At the r2SCAN+rVV10 and HSE06 level, Ba5Fe4S11 [Pmn21] shows a C44 of 22.4 GPa, a C55 of 17.7 GPa and a C66 of 10.1 GPa.

At the r2SCAN+rVV10 and r2SCAN level, Sn3GeSe4 [Pm] shows a C11 of 35.3 GPa, a C12 of 31.8 GPa, a C13 of 15.8 GPa, a C22 of 78.8 GPa, a C23 of 12.4 GPa and a C33 of 54.8 GPa.

According to r²SCAN, Ca2GaAlO5 [Ima2] has a C44 of 68.3 GPa, a C55 of 89.3 GPa and a C66 of 99.4 GPa.

At the r2SCAN+rVV10 and r2SCAN level, BaLa2Ge2S8 [Cc] shows a C11 of 55.7 GPa, a C12 of 30.1 GPa, a C13 of 28.0 GPa, a C22 of 63.6 GPa, a C23 of 33.2 GPa and a C33 of 83.8 GPa.

At the r²SCAN level, Ca3Ti2O7 [Cmc21] shows a C11 of 265 GPa, a C12 of 128 GPa, a C13 of 119 GPa, a C22 of 249 GPa, a C23 of 97.2 GPa and a C33 of 224 GPa.

At the r²SCAN level, CsCa(NO2)3 [R3] shows a C15 of 0.4 GPa.

At the r²SCAN level, α-CdSO4 [Pmn21] shows a C11 of 163 GPa, a C12 of 59.3 GPa, a C13 of 69.2 GPa, a C22 of 94.2 GPa, a C23 of 28.7 GPa and a C33 of 98.4 GPa.

At the r²SCAN level, Sr2Al2SiO7 [P21] shows a C11 of 162 GPa, a C12 of 61.9 GPa, a C13 of 60.8 GPa, a C22 of 200 GPa, a C23 of 77.2 GPa and a C33 of 198 GPa.

According to r2SCAN+rVV10 and r2SCAN, Ba4BiPO [I4mm] has a C11 of 64.1 GPa, a C12 of 29.9 GPa, a C13 of 22.6 GPa, a C33 of 66.6 GPa, a C44 of 16.8 GPa and a C66 of 24.2 GPa.

According to r2SCAN+rVV10 and PBEsol+U, BaFe2Se3 [Pmc21] has a C44 of 22.6 GPa, a C55 of 19.2 GPa and a C66 of 24.7 GPa.

At the r2SCAN+rVV10 and r2SCAN level, AgGaSnS4 [I-4] shows a C11 of 52.0 GPa, a C12 of 23.2 GPa, a C13 of 35.6 GPa, a C33 of 53.8 GPa, a C44 of 25.2 GPa and a C66 of 20.6 GPa.

At the r²SCAN level, MgGaF5 [C2221] shows a C44 of 58.5 GPa, a C55 of 71.6 GPa and a C66 of 39.6 GPa.

According to r²SCAN, Be2SnGeP4 [I-4] has a C16 of 0.3 GPa.

According to r²SCAN, Zn2MoO4(TeO3) [P21] has a C44 of 28.3 GPa, a C55 of 25.1 GPa, a C66 of 29.6 GPa, a C15 of 8.2 GPa, a C25 of 10.6 GPa and a C35 of 9.9 GPa.

According to r2SCAN+rVV10 and r2SCAN, Cd3BeSe4 [P-43m] has a C11 of 76.7 GPa, a C12 of 51.3 GPa and a C44 of 27.5 GPa.

At the r²SCAN level, CuGa5S8 [C2] shows a C44 of 43.6 GPa, a C55 of 19.4 GPa, a C66 of 43.9 GPa, a C15 of 0.4 GPa, a C25 of 0.0 GPa and a C35 of -0.3 GPa.

According to r²SCAN, AlTa3(PO4)6 [R3] has a C15 of 2.7 GPa.

At the r²SCAN level, Zn2SeS [P-4m2] shows a C11 of 124 GPa, a C12 of 32.8 GPa, a C13 of 58.2 GPa, a C33 of 98.3 GPa, a C44 of 44.9 GPa and a C66 of 20.1 GPa.

According to r2SCAN+rVV10 and r2SCAN, Hg3BeTe4 [I-42m] has a C11 of 62.5 GPa, a C12 of 40.1 GPa, a C13 of 40.2 GPa, a C33 of 61.2 GPa, a C44 of 23.9 GPa and a C66 of 25.3 GPa.

According to r²SCAN, BaCuP [P-6m2] has a C11 of 129 GPa, a C12 of 36.7 GPa, a C13 of 30.0 GPa, a C33 of 121 GPa and a C44 of 34.6 GPa.

According to r2SCAN+rVV10 and r2SCAN, Mo2TeSe3 [P-6m2] has a C11 of 171 GPa, a C12 of 41.8 GPa, a C13 of 11.4 GPa, a C33 of 47.1 GPa and a C44 of 16.1 GPa.

According to r2SCAN+rVV10 and r2SCAN, HgCd2Se2S [Cmc21] has a C44 of 12.0 GPa, a C55 of 12.0 GPa and a C66 of 12.8 GPa.

At the r²SCAN level, Ca2InAlS5 [Cmc21] shows a C11 of 131 GPa, a C12 of 34.0 GPa, a C13 of 21.3 GPa, a C22 of 66.8 GPa, a C23 of 45.6 GPa and a C33 of 55.5 GPa.

According to r2SCAN+rVV10 and r2SCAN, SnO [Pmn21] has a C11 of 113 GPa, a C12 of 2.5 GPa, a C13 of 16.4 GPa, a C22 of 33.7 GPa, a C23 of 11.8 GPa and a C33 of 17.7 GPa.

According to r2SCAN and HSE06, Cu2VO3(PO4) [Cm] has a C46 of 21.6 GPa.

At the r2SCAN+rVV10 and r2SCAN level, Na(H3PO4)(HSO4) [P21] shows a C44 of 18.9 GPa, a C55 of 16.3 GPa, a C66 of 27.5 GPa, a C15 of 0.6 GPa, a C25 of -9.5 GPa and a C35 of 0.4 GPa.

At the r²SCAN level, BiMg2GaO6 [R3] shows a C15 of -13.6 GPa.

At the r²SCAN level, K3Nb(O2)4 [I-42m] shows a C11 of 89.3 GPa, a C12 of 28.7 GPa, a C13 of 16.9 GPa, a C33 of 54.5 GPa, a C44 of 12.7 GPa and a C66 of 16.7 GPa.

According to r²SCAN, Ag3PO4 [R3c] has a C11 of 105 GPa, a C12 of 82.1 GPa, a C13 of 72.0 GPa, a C33 of 89.1 GPa, a C44 of 15.6 GPa and a C14 of 5.3 GPa.

At the r2SCAN+U and HSE06 level, Ba3FeSbO7 [I4mm] shows a C11 of 218 GPa, a C12 of 75.9 GPa, a C13 of 64.0 GPa, a C33 of 117 GPa, a C44 of 45.7 GPa and a C66 of 88.2 GPa.

According to r²SCAN, MgCdS2 [Pna21] has a C11 of 86.8 GPa, a C12 of 50.4 GPa, a C13 of 43.6 GPa, a C22 of 86.5 GPa, a C23 of 43.6 GPa and a C33 of 93.1 GPa.

At the r²SCAN level, LiMgAlF6 [P321] shows a C11 of 159 GPa, a C12 of 53.7 GPa, a C13 of 56.8 GPa, a C33 of 129 GPa, a C44 of 55.2 GPa and a C14 of 8.2 GPa.